gas-phase reaction Co(Me-amd)2 → CoH(Me-amd) + CH3NC(CH3)NCH2, Me-amd: N,N'-dimethylacetamidinate
functional: transition-state theory on ωB97M(2)//ωB97M-V with Lindemann falloff
remark: the same calculation in ωB97M-V missed its lab check on main-group rates; the saddle lies below the separated products; a ground state's spin is unsure; a bond opens before this saddle, over an unknown barrier
log10 of an upper bound on the rate constant in s⁻¹ at 300 °C, in 100 Pa of N₂: -4.0

gas-phase reaction CH3C(CH3)NCHCH2 → CH3C(CH2)NCHCH2 + H
functional: a collision-limit estimate on ωB97M-V//PBE0-D3(BJ) with Lindemann falloff
remark: not checked against measurements
log10 of an upper bound on the rate constant in s⁻¹ at 300 °C, in 100 Pa of N₂: -16.3

gas-phase reaction Ni(PF3)4 → Ni(PF3)3 + PF3
functional: a collision-limit estimate on ωB97M(2)//PBE0-D3(BJ) with Lindemann falloff
remark: not checked against measurements
log10 of an upper bound on the rate constant in s⁻¹ at 300 °C, in 100 Pa of N₂: 2.8

gas-phase reaction CH3CH2NH2 → CH2NH2 + CH3
functional: a collision-limit estimate on CCSD(T)//PBE0-D3(BJ) with Lindemann falloff
remark: not checked against measurements
log10 of an upper bound on the rate constant in s⁻¹ at 300 °C, in 100 Pa of N₂: -12.6

gas-phase reaction AlH2(Me-amd) → AlH2(CH3NC(CH3)NCH2) + H, Me-amd: N,N'-dimethylacetamidinate
functional: a collision-limit estimate on ωB97M-V//PBE0-D3(BJ) with Lindemann falloff
remark: not checked against measurements
log10 of an upper bound on the rate constant in s⁻¹ at 300 °C, in 100 Pa of N₂: -16.6

the gas-phase reaction CF2C(OH)CHC(CF3)OH → CF3C(O)CHC(CF2)OH + H
functional: a collision-limit estimate on r2SCAN-D4//PBE0-D3(BJ) with Lindemann falloff
remark: not checked against measurements
log10 of an upper bound on the rate constant in s⁻¹ at 300 °C, in 100 Pa of N₂: -7.1